Simulation summary

untwisted (0°) bilayer of MgBr2 atop ZrSe2 with the stacking sequence AbC AbC, registry given bottom first, anions in caps, strained to a shared lattice constant a | HSE06 on r²SCAN+rVV10 geometries (remark: not checked against measurements) | energy of the valence band top at the Gamma point measured from the vacuum level above: -6.130 eV | VBM weight on layer 1 from the bottom: 100 % | VBM weight on layer 2 from the bottom: 0.00 % | energy of the conduction band bottom at M with the top-side vacuum level set to zero: -4.895 eV | contribution of layer 1 from the bottom to the conduction band minimum: 100 % | contribution of layer 2 from the bottom to the conduction band minimum: 0.00 %
single-layer WS2 on top of polar single-layer α-In2Se3, √7×√7 on 2×2 cells, rotated by 19°, the polar layer strained to fit, the polar layer's dipole towards WS2, which lies on its fourfold side | optB86b-vdW (remark: not checked against measurements) | vacuum-aligned VBM (upper-side vacuum): -5.487 eV | CBM vs. vacuum (top surface): -4.699 eV
AbbA BaaB AbbA BaaB-stacked 4-layer GaS, anion positions in capital letters, lowest atomic plane first | r²SCAN+rVV10 (remark: not checked against measurements) | VBM relative to the vacuum level above (at 0.07 of the way from Γ to K): -5.978 eV | VBM weight on layer 1 from the bottom: 13 % | VBM weight on layer 2 from the bottom: 37 % | VBM weight on layer 3 from the bottom: 37 % | VBM weight on layer 4 from the bottom: 13 % | energy of the conduction band bottom at M with the top-side vacuum level set to zero: -3.914 eV
parallel-stacked CdCl2 (top)/HfSe2 (bottom) bilayer in the AbC BcA configuration, registry given bottom first, anions in caps, strained to a shared lattice constant a | rev-vdW-DF2 with spin-orbit coupling (remark: not checked against measurements) | energy of the valence band top at the Gamma point measured from the vacuum level above: -5.532 eV | VBM weight on layer 1 from the bottom: 100 % | VBM weight on layer 2 from the bottom: 0.00 % | energy of the conduction band bottom at M with the top-side vacuum level set to zero: -5.121 eV | contribution of layer 1 from the bottom to the conduction band minimum: 100 % | contribution of layer 2 from the bottom to the conduction band minimum: 0.00 %